According to GW (G0W0 from HSE06), trigonal magnesium zinc sulfide (MgZn5S6) (space group P3m1, No. 156) has a calculated min. direct gap of 4.013 eV.